Simulation summary

Compound, Symmetry, Theory, Result
monoclinic Sc6PdGa3, "P2_1/m, monoclinic", DFT-r2SCAN, Pd-site V_zz 2.16 ×10²¹ V/m²; (V_xx − V_yy)/V_zz at the Pd site 0.87; magnitude of the Pd quadrupole coupling constant 34.5 MHz; highest Pd NQR frequency 9.31 MHz
tetragonal Ni12AgSb3, "P4/mmm, tetragonal", DFT-r2SCAN, Ag-site V_zz 1.57 ×10²¹ V/m²; (V_xx − V_yy)/V_zz at the Ag site 0.00
PtRhSnO6, P42nm, DFT-r2SCAN, Rh-site V_zz -9.62 ×10²¹ V/m²; (V_xx − V_yy)/V_zz at the Rh site 0.44; Sn-site V_zz 7.87 ×10²¹ V/m²; (V_xx − V_yy)/V_zz at the Sn site 0.37
orthorhombic YRh2B2, "Fddd, orthorhombic", DFT-r2SCAN, Y-site V_zz 6.10 ×10²¹ V/m²; (V_xx − V_yy)/V_zz at the Y site 0.93; Rh-site V_zz 4.98 ×10²¹ V/m²; (V_xx − V_yy)/V_zz at the Rh site 0.35; B-site V_zz -1.07 ×10²¹ V/m²; (V_xx − V_yy)/V_zz at the B site 0.83
monoclinic Li2Cu3(SeO3)2(SeO4)2, "C2/c, monoclinic", r2SCAN+U, Li-site V_zz 0.079 ×10²¹ V/m²; (V_xx − V_yy)/V_zz at the Li site 0.48; magnitude of the Li quadrupole coupling constant 0.077 MHz; highest Li NQR frequency 0.040 MHz
Ti2Rh2Sn, P4/mbm, DFT-r2SCAN, Ti-site V_zz 4.98 ×10²¹ V/m²; (V_xx − V_yy)/V_zz at the Ti site 0.51; magnitude of the Ti quadrupole coupling constant 29.8 MHz; highest Ti NQR frequency 6.20 MHz; Rh-site V_zz -5.10 ×10²¹ V/m²; (V_xx − V_yy)/V_zz at the Rh site 0.66
rhombohedral RhPd2Sn4, "R-3m, rhombohedral", DFT-r2SCAN, Rh-site V_zz -8.07 ×10²¹ V/m²; (V_xx − V_yy)/V_zz at the Rh site 0.00; Pd-site V_zz -5.77 ×10²¹ V/m²; (V_xx − V_yy)/V_zz at the Pd site 0.00; magnitude of the Pd quadrupole coupling constant 92.0 MHz; highest Pd NQR frequency 27.6 MHz
tetragonal NpFeCoP2, "I-4m2, tetragonal", DFT-r2SCAN, P-site V_zz 1.68 ×10²¹ V/m²; (V_xx − V_yy)/V_zz at the P site 0.78